Calculated properties

| compound | space group | case | functional | remark | result |
|---|---|---|---|---|---|
| Zr3Rh2AuAl3 | No. 189 | N_{i} (q = 0), 27-atom cell | HSEsol+SOC | doubtful: the average over energy may be far from the value at the Fermi level itself, and can even change the other way | density of states within about 0.4 eV of the Fermi level 0.265 states/eV per atom |
| (11-20) CoCu surface | No. 166 | 7.4 Å film | TASK | - | magnetic moment 0.96 μB per atom |
| (11-20) Ga3AlPAs3 surface | No. 156 | 5.9 Å film | r2SCAN+D4 | - | surface energy 0.87 J/m² |
| (010) SrTa2O6 surface | No. 12 | 5.8 Å film | PBEsol | - | electron affinity 2.77 eV |
| VW3Se8 | No. 25 | v_{W} (q = 0) (site 1 of 3), 24-atom cell | PBEsol+DMFT | - | largest lasting moment of a d shell in the paramagnet 0.256 μB; largest instantaneous moment of a d shell 1.798 μB |
| Zr4GeSi | No. 124 | H_{i} (q = 0), 24-atom cell, from the pure elements | LDA | doubtful: it includes the strain energy of another functional's geometry | formation energy -1.39 eV |
| (10-10) Sc2HfZn6 surface | No. 191 | 6.4 Å film | HSE06 | doubtful: it includes the strain energy of another functional's geometry | surface energy 1.54 J/m² |
| MgHg3Se4 | No. 121 | In_{Hg} (site 1 of 2), 1 in 12 | r²SCAN | - | substitution energy -0.56 eV |
| BaTa6O16 | No. 38 | P_{O} (site 10 of 10), 6.25% P | OFR2 | - | net spin moment of the cell 1 μB; largest spin moment on one atom 0.348 μB |
| Al8PAs3Sb4 | No. 6 | - | r2SCAN0 | - | computed widest gap near the Fermi level 2.147 eV; computed gap between filled and empty levels 2.147 eV |
| Pb7S2Se2Te3 | P-1 | (110) surface, 8.5 Å film | r²SCAN | - | ionization energy 4.92 eV |
| (11-20) CsRbO surface | No. 160 | 6.2 Å film | r²SCAN | - | electron affinity 1.27 eV |
| Y2Sc6AlGaN10 | No. 5 | - | PBEsol | - | volume 11.5 Å³ per atom |
| Y8Si3Ge5O28 | No. 1 | - | LDA | doubtful | hole mass (harmonic mean over directions) 4.943 m_e |
| HfZr2ZnO | No. 36 | - | MACE-MPA-0 (machine-learned potential) | - | formation energy -1.23 eV per atom |
| Mg2La3Ga9 | No. 12 | V_{La} (q = 0) (next to 14 Ga and 2 Mg), 28-atom cell, from the pure elements | r²SCAN | - | formation energy 2.88 eV |
| Co2Pt2Cu5 | No. 44 | - | EAM (force field) | - | shear modulus (Hill average) 54.56 GPa; Young's modulus (Hill average) 147.5 GPa; highest zone-centre vibration of the computed cell 257.4 cm⁻¹; energy of mixing from Co4Cu5 and Pt4Cu5 in the I4/mmm structure -22.00 meV/atom; Poisson's ratio (Hill average) 0.352; longitudinal speed of sound in a polycrystal 4.294 km/s |
| (001) WSi2O6 surface | No. 15 | 4.8 Å film | r²SCAN | - | ionization energy 5.45 eV |
| (110) Hf3Te surface | No. 82 | 7.9 Å film | PBEsol | - | density of states within about 0.2 eV of the Fermi level 0.919 states/eV per atom |
| La2YSb2 | No. 127 | - | optB88-vdW | - | density of states within about 0.4 eV of the Fermi level 0.943 states/eV per atom |
| W2Ir3Co3 | P-6m2 | Rh substituting for Ir, 16.7% Rh | HSE06 | - | density of states within about 0.4 eV of the Fermi level 0.309 states/eV per atom; spin polarisation near the Fermi level -10.51 %; net spin moment of the cell 8.193 μB; largest spin moment on one atom 1.768 μB |
| CdSn3Se4 | No. 166 | - | r2SCAN+SOC | doubtful: it includes the strain energy of another functional's geometry | formation energy -0.46 eV per atom |
| Zr3Ag5 | - | (110) film, about 7 Å thick, with Mg for the outermost Ag | HSE06 | - | work function 4.09 eV |
| Ta3Zn2N | No. 213 | Hf_{Ta}, 1 in 12 | HSE06 | - | computed gap between filled and empty levels 0.000 eV |